[r²SCAN] LiBO2 (lithium metaborate) (P41212), (0 0 1) surface plane: surface energy per unit area = 0.81 J m-2